First-principles data

revPBE+SOC gives a nanosheet of Sb$_2$Se$_2$Te (in-plane ε$_{xx}$ = ε$_{yy}$ = +2.25%) a m$_h$* (harmonic average over directions) of 0.500 m_0. Stillinger-Weber (force field) predicts that Zn7S4Se3 in R3m (R3m order with 29% unlike pairs) has a G$_{VRH}$ of 31.22 GPa, a Hill-averaged Young's modulus of 83.28 GPa, a second-order elastic constant C$_{11}$ of 125.3 GPa, a second-order elastic constant C$_{12}$ of 62.00 GPa, a second-order elastic constant C$_{13}$ of 60.13 GPa and a second-order elastic constant C$_{33}$ of 136.6 GPa. optB88-vdW gives HgCd3S3Se in P3m1 (remark: without LO-TO splitting) a highest phonon wavenumber at q = 0 (without LO–TO splitting) of 275 cm-1. SevenNet-l3i5 (machine-learned potential) gives Sc$_2$In$_3$AlN$_6$ in Pm, monoclinic (+1% [100] uniaxial strain) an elastic strain energy of 0.816 meV per atom and a uniaxial stress σ (positive in tension) of 2.158 GPa. RPBE predicts that Ni2GeSi in Pmc21 (-3.6% uniaxial strain along [100]) has a calculated energy gap of 0.00 eV. r2SCAN gives NbP in P6$_3$/mmc, hexagonal a V/N of 16.2 A^3/atom. PBE predicts that Cd$_2$ZnS$_2$Se in Imm2, orthorhombic ((010) biaxial strain, ε = -1.6%) has a softest optical mode frequency at q = 0 (negative if unstable) of 46.37 cm-1. PBEsol gives BaPbZr2O6 in Amm2 (-2% biaxial strain in the (100) plane) a d$_{max}$ from O to its first coordination shell of 2.375 Å and a relative change in the (100) interplanar spacing of 1.202 %. PBEsol predicts that La4FeRu3Si4 in I-42m has a bulk modulus of 76 GPa. PBE+D3(BJ) gives InGaSSe in P$\bar{6}$m2, hexagonal a m$_h$* (harmonic average over directions) of 0.363 m_0. MACE-MPA-0 (machine-learned potential) predicts that CoPd3Ni2 in Amm2 (+1% biaxial strain in the (001) plane) has an elastic strain energy of 2.016 meV per atom and a half-trace of the in-plane stress tensor (compression negative) of 2.378 GPa. r2SCAN gives HfW$_2$MoN$_4$ in P$\bar{3}$m1, trigonal (+3% biaxial strain in (10$\bar{1}$0), no Poisson relaxation) a calculated energy gap of 0.00 eV. PBE+U predicts that K3NaCr2O8 in P-3m1 (remark: doubtful) has a conduction-band effective mass of 5.96 m_0. GLLB-SC gives cristobalite-type BPO$_4$ (remark: doubtful) a m$_h$* (harmonic average over directions) of 2.831 m_0. In the lab, MgC2 (I4/mmm) shows c = 5.03 Å (CaC2 type). In the lab, MgC2 (tetragonal, P42/mnm) shows a density of 2.1 g/cm³. PBEsol gives MgC$_2$ in I4/mmm, tetragonal a mass per unit volume of 2.235 g/cc, a mean nearest-neighbour distance of 1.568 Å, a cell length a of 3.573 Å, a c of 5.624 Å and a ⟨d⟩ from the Mg site to its 10 NNs of 2.519 Å. optB88-vdW predicts that CaFCl in P4/nmm, tetragonal ((001) biaxial strain, ε = -1.5%) has an elastic strain energy of 2.078 meV per atom and a half-trace of the in-plane stress tensor (compression negative) of -1.300 GPa.